Simulation summary

Crystal; Symmetry; System; Functional; Remark; top zone-centre optical mode [1/cm]
Pd2W; Immm; -; r2SCAN; without LO-TO splitting; 223
SnFe3Ge2; P6/mmm; -1% uniaxial strain along [11-20]; SevenNet-l3i5 (machine-learned potential); without LO-TO splitting; 278
Ga4CdP4Se; R3m; -; PBEsol; without LO-TO splitting; 367
CrVO4-type GaPO4; Cmcm; -; PBEsol; without LO-TO splitting; 1131